Computed values

TASK run on (001) Au3Ag2Sn2 surface (No. 12), 12.7-Å-thick slab finished: N(E) within ~0.2 eV of EF = 0.252 states/eV per atom
DFT (PBEsol) run on Pb3S2Se (P21/m) (remark: doubtful: it relaxed to a cell whose proportions differ from the given one's by over 8%; without LO-TO splitting) finished: highest phonon wavenumber at q = 0 (without LO–TO splitting) = 194 cm-1
DFT (PBEsol) run on Pb2CdSSe2 (I4mm), neutral S-on-Cd antisite, 30-atom cell, from the pure elements finished: E_f = 2.3 eV
DFT (r2SCAN) run on (100) Mn2AlSi surface (No. 139), 3.7-Å-thick slab finished: net spin moment = 1.8 μB per atom
DFT (r2SCAN) run on In3SbTe2 (No. 164), substitutional P on the Te site (PTe), 1 of 8 replaced finished: substitution energy = 0.9 eV
DFT (r2SCAN) run on Hf4BiAsP2 (P-6m2) finished: N(E) within ~0.2 eV of EF = 0.215 states/eV per atom
hybrid DFT (HSE06) run on Pt8Ni (I4/mmm), (100) surface, 8.2 Å film (remark: doubtful: it includes the strain energy of another functional's geometry) finished: E_surf = 2.0 J m⁻²
HSEsol run on Sr2CaAg6, thin film exposing the (10-10) face, t_film ≈ 7 Å, surface ∥ parent {11-20}_hex, Au replacing the outermost Ag (remark: doubtful: the k-mesh, or the interpolation on it, may be too coarse) finished: electron work function = 3.4 eV
DFT (r2SCAN) run on SnGe5Si2 (P3m1), Ga substituting for Si (site 4 of 4), 1 in 12 finished: lattice parameter a = 4.022 Å, cell parameter along the c axis = 26.83 Å, mean distance between the dopant and its 4 nearest neighbours = 2.456 Å, change in cell volume per atom = 0.105 %
DFT (r2SCAN) run on YRh2Sn (No. 123), substitutional Pb on the Sn site (PbSn), 1 of 8 replaced finished: N(E) within ~0.4 eV of EF = 0.571 states/eV per atom
hybrid DFT (HSE06) run on NaCu3ZrSe2S2 (Cmm2) finished: electron effective mass m* = 0.37 mₑ
DFT (PBEsol) run on ScAu4 (No. 12) (remark: doubtful: the average over energy may be far from the value at the Fermi level itself, and can even change the other way) finished: N(E) within ~0.4 eV of EF = 0.269 states/eV per atom
DFT (r2SCAN) run on φ-AgIn2 (No. 140), substitutional Au on the Ag site (AuAg), 1 of 8 replaced finished: N(E) within ~0.4 eV of EF = 0.367 states/eV per atom
DFT (PBEsol) run on (100) ScRhCu2 surface (No. 139), 7.3-Å-thick slab finished: electron work function = 3.8 eV
DFT (PBEsol) run on Mg3TaPd4 (No. 123), substitutional Nb on the Ta site (NbTa), 1 of 4 replaced finished: substitution energy = 0.0 eV
MACE-MPA-0 (machine-learned potential) run on TiTaCo2Al2Ni2 (Cm) finished: bulk modulus B = 163 GPa